At the r2SCAN level, Ba2MnSe3 (#63) shows an average on-site plus induced spin moment μ_s per Mn of 4.93 μ_B.